Computed values

clean NiO(100), reaction Ni* + TiF4(g) → [1 Ti in Ni's place, with 2 F adsorbed]* + NiF2(g) at a top Ni atom (originally bonded to 5 O), cell area 1.38 nm²; rev-vdW-DF2//r2SCAN+rVV10 (remark: not checked against measurements); energy change of the conversion reaction 1.69 eV
bare bixbyite In2O3(111), reaction In* + SiBr4(g) → [1 Si in In's place, with 1 Br adsorbed]* + InBr3(g) at a top In atom (originally bonded to 5 O), 1.78 nm² cell; r2SCAN+rVV10 (remark: not checked against measurements); energy change of the conversion reaction -2.93 eV